When rhombohedral As5 Ga3 In3 P1 (space group R3) (-1% uniaxial strain along [0001]) is calculated with r²SCAN, the V/N is 25 Å3/atom.
When trigonal Pt1 S3 Se3 Sn2 (space group P3m1) is calculated with optPBE-vdW, the V/N is 24 Å3/atom.
We ran HSE06 on monoclinic barium bismuthate (space group C2/m) (-3% uniaxial strain along [001]) and found that its calculated lowest direct bandgap is 1.962 eV, its strain energy per atom is 7.465 meV/atom and its uniaxial stress (tension positive) is -4.779 GPa.
We ran SevenNet-0 (machine-learned potential) on tetragonal ordered Sn<sub>0.75</sub>Ge<sub>0.25</sub> (space group I-42d) and found that its V/N is 26 Å3/atom.